Computed values

Formula  Symmetry  System  Theory  Remark  Result
β-Si<sub>3</sub>N<sub>4</sub>  -  P<sub>i</sub>, defect charge +2, spin moment 1 μ<sub>B</sub>, scattering by free carriers excluded, direction-averaged  r2SCAN + T-matrix and Boltzmann transport  this method missed its lab check on dopants that give free carriers; the defect's scattering is probably a little low; leaves out scattering by the defect's spin or reorientation; this method makes the pure crystal's conductivity far too high; a defect's relative effect may be much too large  threshold defect concentration (10% decrease in lattice thermal conductivity κ<sub>lat</sub>, 300 K) 7e+18 cm⁻³; threshold defect concentration (50% decrease in lattice thermal conductivity κ<sub>lat</sub>, 300 K) 1e+20 cm⁻³
alpha-Al<sub>2</sub>O<sub>3</sub>  R-3c, no. 167  N<sub>i</sub>, direction-averaged, defect charge +3, carrier-phonon scattering not included  PBEsol (partly with r2SCAN force constants) + T-matrix and Boltzmann transport  the same calculation in r2SCAN missed its lab check on dopants that give free carriers; the defect's scattering is probably a little low  threshold defect concentration (10% decrease in lattice thermal conductivity κ<sub>lat</sub>, 300 K) 2.4e+19 cm⁻³; threshold defect concentration (50% decrease in lattice thermal conductivity κ<sub>lat</sub>, 300 K) 4.1e+20 cm⁻³
rhombohedral ZnInGaO<sub>4</sub>  R3m, no. 160  O vacancy, direction-averaged, neutral defects on Ga3Zn1-coordinated oxygen sites of the ordered structure  HSE06 (partly with r2SCAN force constants) + T-matrix and Boltzmann transport  the same calculation in r2SCAN missed its lab check; the real, disordered material conducts heat much less well; a lower structure may have been missed; this charge state may not be the stable one  threshold defect concentration (10% decrease in lattice thermal conductivity κ<sub>lat</sub>, 300 K) 6.3e+19 cm⁻³
AlSb  -  Fe<sub>Al</sub>, -1 charge state with 4 unpaired e⁻, excluding scattering by free carriers  r2SCAN + T-matrix and Boltzmann transport  this method missed its lab check on dopants that give free carriers; the defect's scattering is probably a little low; leaves out scattering by the defect's spin or reorientation  threshold defect concentration (10% decrease in lattice thermal conductivity κ<sub>lat</sub>, 300 K) 7.9e+18 cm⁻³; threshold defect concentration (50% decrease in lattice thermal conductivity κ<sub>lat</sub>, 300 K) 1.2e+20 cm⁻³